First-principles data

Crystal & Symmetry & Case & Method & Remark & Result \\
\hline
Hg2GeO4 & Fddd & interstitial Ge, in equilibrium with the phases into which the crystal would decompose & r2SCAN+rVV10 with HSE06 band edges & further charges may be stable & E_form (EF at midgap) 3.19 eV \\
CdHgMg₂Se₄ & I4̄2m & (101) facet, terminated by half a layer of Se over Hg, from the bulk band edges & hybrid DFT (HSE06) & - & electron affinity χ 4.94 eV \\
CaO₂₁P₆Ta₂ & C2/m & O monovacancy (V_O), site 4i at 0.28 0 0.46, in the growth that favours it most & r2SCAN with HSE06 band edges & further charges may be stable & E_form (EF at midgap) 0.08 eV \\
Cu₄MgY₅ & P4/mmm & (100) facet, terminated by Cu (out of MgCu₄) over 5 Y and, on the other side, terminated by MgCu₃ (out of MgCu₄) over 5 Y & DFT (r2SCAN) & - & mean specific surface energy 1.40 J m⁻²; mean direction-averaged surface stress (tensile positive) 0.7 N/m \\
SrMnO3 & C2221 & (010) surface, ending in half a plane of Sr2O2 over 2 O & r2SCAN+U & - & empty surface state depth below EC 0.33 eV; mean of the two principal surface stresses (tension positive) 0.2 N/m \\
CsErSiS4 & P212121 & (001) surface, ending in Cs over S, from the bulk band edges & hybrid DFT (HSE06) & 4f levels left out & ionization potential (IP) 4.27 eV \\
Ga2SiSe & I-42d & Sn on Ga's site & r2SCAN with HSE06 band edges & - & full width at half maximum of the emission band at room temperature for hole capture at charge 0 0.33 eV \\
Co₀.₇₃₃Rh₀.₂₆₇Al & Pm3̄m & random mixed crystal & DFT (r2SCAN) & - & formation enthalpy -0.69 eV per atom \\
CuO₁₄S₂Te₂Y₂ & P1̄ & (011) facet, terminated by half a layer of O over half a layer of S₂O₂, O, half a layer of O and Y & DFT (r2SCAN) & - & displacement of surface oxygen atoms away from the middle of the slab -0.09 Å \\
AlBaGaTe₄ & P4/nbm & (210) facet, terminated by BaTe (out of BaGaAlTe₂) over Te, GaAlTe (out of BaGaAlTe₂) and Te, from the bulk band edges & hybrid DFT (HSE06) & - & ionization potential (IP) 4.66 eV \\
LaIrO3 & Pnma & (010) surface, ending in half a plane of Ir over O, from the bulk band edges & DFT (r2SCAN) & - & electron affinity χ 4.27 eV \\
BeGeN₂ & Pna2₁ & Ge monovacancy (V_Ge) & hybrid DFT (HSE06) & further charges may be stable & (2-/3-) CTL above the VBM 2.85 eV; (2-/3-) CTL below the CBM 2.18 eV; (3-/4-) CTL above the VBM 3.48 eV; (3-/4-) CTL below the CBM 1.54 eV \\